triclinic Cu16OsMo7O32 in #1; HSEsol; ΔEf -1.20 eV atom⁻¹
orthorhombic Mn5Co in #65; DFT-r2SCAN; modulus of rigidity (G) 62 GPa; E 153 GPa
monoclinic SrGaSbO5 in #15; DFT-HSE06; calculated bandgap 4.09 eV
AgMgInSe3 in Cm; DD-RSH-CAM; calculated DD-RSH-CAM band gap 1.75 eV
cubic AgCu7Sb8F48 in #225; DFT-r2SCAN (remark: the magnetic order is undecided); site magnetic moment (max.) 0.08 μ_B; net magnetization 0.00 T
tetragonal Nb8Os in #139; DFT-r2SCAN; modulus of rigidity (G) 48 GPa; E 134 GPa
GaGeO3 in P-31m; DFT-PBEsol; bulk elastic modulus 126 GPa
tetragonal ZnGa2TiN4 in #121; DFT-HSE06; calculated bandgap 4.00 eV
rhombohedral CuGeAsSe in #160, neutral copper vacancy defect, Cu-rich; DFT-r2SCAN; E_form 0.36 eV
TiZn4 in Imma; DFT-PBEsol; weighted surface energy of the Wulff shape 1.458 J/m2; Wulff area ratio A_{hkl}/A_total for the dominant form 22 %; flatness of the minimum-surface-energy crystal shape 1.03; elongation of the Wulff shape 1.1; degree of sphericity of the equilibrium crystal habit 0.95; formation energy E_f of 5 nm NPs 0.008 eV atom⁻¹
tetragonal HfTi4N4 in #87; DFT-PBEsol; bulk elastic modulus 249 GPa
monoclinic Mg2ZnS3 in #9; DFT-HSE06; calculated bandgap 4.14 eV